Computed values

Calculations on ordered Mg$_{0.25}$Cd$_{0.25}$Hg$_{0.25}$Zn$_{0.25}$O (Cm) with SCAN (remark: doubtful: it includes the strain energy of another functional's geometry) yield an E$_{f}$ of -1.5 eV/atom. Calculations on InFe$_{6}$Si (P4/mmm) with PBEsol+DMFT yield a theoretical VBM–CBM gap of 0.0 eV. Calculations on 3R-NbS$_{2}$ (R3m) ([11-20]–[1-100] shear strain: +2.25%) with GFN1-xTB (tight binding) yield a N(E) within ~0.2 eV of E$_{F}$ of 1.400 states/eV per atom, an average v$_{F}$ of 1.165 10⁵ m/s, a strain energy E$_{s}$ of 0.833 meV per atom and a shear stress of 0.736 GPa. With r²SCAN, we obtain for SrS$_{3}$ (P-42$_{1}$m) a theoretical VBM–CBM gap of 1.9 eV. Calculations on Pd$_{2}$La$_{2}$GeAs (P-6m2) (pressure: 4 GPa) with r²SCAN yield an average volume per atom of 22 Å³ per atom. With HSE06+D3(BJ), we obtain for ordered In$_{0.5}$Ga$_{0.5}$Se (R3m) a theoretical VBM–CBM gap of 1.3 eV. Calculations on MoBr$_{6}$ (P-31m) (pressure: 4.5 GPa) with HSE06+D3(BJ) yield a theoretical minimum direct energy gap of 0.380 eV. With DD-r²SCANH, we obtain for NaCl$_{2}$F (P4/mmm) a theoretical minimum direct energy gap of 5.165 eV. With GGA-PBEsol, we obtain for SnHgCs$_{2}$S$_{4}$ (C2) an electron effective mass of 0.37 mₑ. Calculations on In$_{2}$Pt (Fm-3m) ((111) plane strained biaxially by +2.4%, remaining dimensions unchanged) with LDA yield a lowest zone-centre optic mode frequency (negative when imaginary) of 130.6 cm⁻¹. Calculations on GaIr$_{2}$Mg (P4/mmm) ((100) plane strained biaxially by +1.5%, remaining dimensions unchanged) with r²SCAN yield a lowest zone-centre optic mode frequency (negative when imaginary) of 86.45 cm⁻¹. Calculations on AuPt$_{5}$ (P4/mmm) with GGA-PBEsol yield a lowest zone-centre optic mode frequency (negative when imaginary) of 46.58 cm⁻¹. Calculations on SnZnTeO$_{6}$ (P312) with MACE-MPA-0 (machine-learned potential) (remark: without LO-TO splitting) yield a maximum zone-center phonon frequency (no LO-TO splitting) of 627 cm⁻¹. With GGA-PBEsol, we obtain for Sn$_{2}$Pb$_{3}$S$_{5}$ (Immm) an E$_{f}$ of -0.5 eV/atom. Calculations on ordered Cd$_{0.2}$Hg$_{0.4}$Zn$_{0.4}$Te (R3m) with r²SCAN+D3(BJ)-ATM yield a hole effective mass (harmonic mean over directions) of 0.110 mₑ. Calculations on TiTaHfSi$_{6}$ (P2) with PBEsol+DMFT yield a largest lasting magnetic moment of any d shell in the paramagnetic regime of 0.041 μB, an instantaneous d-shell moment (maximum over sites) of 1.622 μB and a quasiparticle mass renormalisation of 1.039.